First-principles data

Crystal; Case; Method; ¹⁴N Fermi contact hyperfine constant [MHz]; Nitrogen-14 anisotropic hyperfine parameter (A∥ − a)/2 [MHz]; Quadrupolar coupling constant CQ for nitrogen-14 [MHz]; Spin density integrated over the atom's Voronoi cell [electrons]
wurtzite AlN; Au-for-Al substitution, charge +1, spin 3/2, about C3v symmetry, nucleus: N with 4 Al at 1.87 to 1.90 Å, 4.8 Å from the atom with the most spin, mean of 6 alike; DD-PBE0 on HSE06 geometries; 0.75; 0.54; -0.04; 0.026